Calculated properties

We ran PBEsol ΔSCF on r²SCAN+rVV10 geometries on a C atom (bonded to H and 2 C; one of 3 alike) of intact adsorbed pyridine on a-SiO2 (4.1 F/nm²) (coverage 0.69 per nm²) (remark: not checked against measurements; one small patch, and a learned potential made the glass; the surface is metastable, as it has a lower form) and found that its C 1s XPS binding-energy shift relative to C bonded to H and 2 C in pyridine vapour, averaged over 3 such atoms is 0.77 eV.